Computed values

| formula | system | functional | remark | result |
|---|---|---|---|---|
| bare Cu(111) surface | Ti atom (bonded to 4 O) of intact adsorbed Ti(OiPr)4, surface coverage 0.67 nm⁻² | r2SCAN ΔSCF on r2SCAN+rVV10 geometries | its lab check passed, but had no case like this; its calibration, in a metal, may not carry over; less sure for a transition metal in a compound | Ti 2p3/2 core-level binding energy (CLBE, Fermi-level reference, aligned to one measured peak) 456.39 eV |
| free-standing rs-AlN(100) (bulk space group Fm-3m, thickness of 8 cation layers) | (2×2) surface cell of 32 Å², 2 HF adsorbed per side | one-shot HSE06 on r2SCAN+rVV10 orbitals and geometries | not checked against measurements; it may have no barrier to the lower form; sensitive to the arrangement of H; only metastable; the k-mesh can miss a band edge | ionisation potential averaged over the two faces 8.50 eV; mean electron affinity of the two faces 2.91 eV; calculated band gap (counting any surface states) 5.6 eV |